First-principles data

Compound & Symmetry & System & Method & Remark & Result \\
\hline
Li$_{2}$Mg$_{2}$(SO$_{4}$)$_{3}$ & Pbcn & point defect $\mathrm{Mg_{Li}}$ & HSE06 & - & transition level above valence band (+1/-1) 5.38 eV; transition level below conduction band (+1/-1) 2.38 eV \\
AgC$_{6}$F$_{5}$ & Cmcm & point defect $\mathrm{V_{C}}$, Wyckoff 4c, x = 0, y = 0.4, z = 0.25 & DD-RSH-CAM & further charges may be stable & transition level above valence band (0/-1) 3.40 eV; transition level below conduction band (0/-1) 2.43 eV; transition level above valence band (-1/-2) 4.88 eV; transition level below conduction band (-1/-2) 0.95 eV \\
Al$_{4}$SiC$_{4}$ & P6$_{3}$mc & point defect $\mathrm{N_{C}}$, Wyckoff site 2b, x = 1/3, y = 2/3, z = 0.98 & r2SCAN with HSE06 band edges & further charges may be stable & transition level above valence band (+1/0) 1.91 eV; transition level below conduction band (+1/0) 0.02 eV \\
ilmenite-type CuVO$_{3}$ & R$\bar{3}$ & point defect $\mathrm{C_{O}}$ & r2SCAN with HSE06 band edges & - & transition level above valence band (-1/-2) 0.99 eV; transition level below conduction band (-1/-2) 0.47 eV \\